Simulation summary

* cubic SnS2 in Fd-3m, +1.8% shear strain between [001] and [110]: HISS calculated band gap 2.3 eV; vs experiment: SnS2 (P-3m1): band gap = 2.21 eV (single crystal, grown by chemical vapor transport)